When the Ti3AlC2(0001)/Sb2Te3(0001) interface is calculated with r²SCAN+rVV10, the shortest interatomic distance across the interface is 2.62 angstrom and the interfacial dipole energy is 0.47 eV.